Computed values

* rhombohedral Cd3Mg2SeTe4 (R3m): PET-OMat-S (machine-learned potential) bulk elastic modulus 36 GPa
* trigonal B5GaP6 (P31m): GGA-PBEsol bulk elastic modulus 150 GPa
* trigonal TiNbMo4 intermetallic (P-3m1): PET-OMat-S (machine-learned potential) bulk elastic modulus 211 GPa
* hexagonal MoPd3 intermetallic (P6_3/mmc): GGA-PBEsol bulk elastic modulus 238 GPa
* tetragonal Ca2AuMg intermetallic (P4/mmm): BLYP bulk elastic modulus 36 GPa
* tetragonal MoPt2Ag intermetallic (P4/mmm): HSE12s bulk elastic modulus 200 GPa
* tetragonal MnAlSn intermetallic (I4mm): BEEF-vdW bulk elastic modulus 121 GPa
* tetragonal yttrium gold oxide Y2AuO2 (I4/mmm): MACE-MPA-0 (machine-learned potential) bulk elastic modulus 76 GPa
* trigonal barium strontium arsenide Ba2SrAs2 (P-3m1): r²SCAN bulk elastic modulus 33 GPa
* Cu2Al3GaO8 (R-3m): GGA-PBEsol bulk elastic modulus 193 GPa
* rhombohedral Bi2GeS5Sn (R3m): rVV10 bulk elastic modulus 36 GPa
* rhombohedral BiGeK (R3m): SG4 bulk elastic modulus 25 GPa
* Cd6HgSe3Te4 (R3m): MACE-MPA-0 (machine-learned potential) bulk elastic modulus 36 GPa
* rhombohedral Ba3C4MgN8 (R-3m): GGA-PBEsol bulk elastic modulus 59 GPa
* Ga4Al3As3Sb4 (R3m): GGA-PBEsol bulk elastic modulus 58 GPa
* rhombohedral HgS3TeZn3 (R3m): Stillinger-Weber (force field) bulk elastic modulus 96 GPa
* CdSbSe3 (R-3): rVV10 bulk elastic modulus 29 GPa
* triclinic magnesium zinc cadmium oxide Mg2Zn3CdO6 (P1): GGA-PBEsol bulk elastic modulus 127 GPa
* monoclinic Ce2Co2Ge3Si3 (C2): GGA-PBEsol bulk elastic modulus 124 GPa
* tetragonal cesium potassium telluride Cs3KTe2 (P-4m2): GGA-PBEsol bulk elastic modulus 12 GPa
* W4S6TeSe (Cm): GFN1-xTB (tight binding) (remark: doubtful: it relaxed to a cell whose proportions differ from the given one's by over 8%) bulk elastic modulus 77 GPa
* K2YBiS4 (P2/m): HISS+SOC bulk elastic modulus 46 GPa
* cubic Fe2Pd intermetallic (Fd-3m): PET-OMat-S (machine-learned potential) bulk elastic modulus 146 GPa
* Ni2Sn (Fd-3m): LDA bulk elastic modulus 168 GPa
* BaMg2O3 (P-3m1): SevenNet-l3i5 (machine-learned potential) bulk elastic modulus 95 GPa
* Fe3AlNi2 (P3m1): GGA-PBEsol (remark: doubtful) bulk elastic modulus 194 GPa
* monoclinic C5NNb2Ta4 (Cm): GGA-PBEsol bulk elastic modulus 309 GPa
* Ca2ZnO2ClBr (I4mm): GAM bulk elastic modulus 35 GPa
* tetragonal potassium thallium tantalum selenide KTl2TaSe4 (I-42m): GGA-PBEsol bulk elastic modulus 21 GPa
* SrCaNCl (R-3m): LDA bulk elastic modulus 67 GPa
* trigonal As2MgO6 (P-31m): SevenNet-l3i5 (machine-learned potential) bulk elastic modulus 133 GPa
* orthorhombic cesium rubidium potassium iodide Cs2RbKI4 (Cmmm): LDA bulk elastic modulus 19 GPa